DFT-HSE06 gives In3Ga3PAs5 [P1] (remark: doubtful: it includes the strain energy of another functional's geometry) a mixing enthalpy with respect to Cm Ga6PAs5 and Cm In6PAs5 of 21.40 meV per atom.

DFT-PBEsol gives In5GaPAs5 [Cm] a mixing enthalpy with respect to Cm Ga6PAs5 and Cm In6PAs5 of 6.975 meV per atom.